DFT results

PbSi3C4 in P3m1; PBEsol; volume 12.1 Å³/atom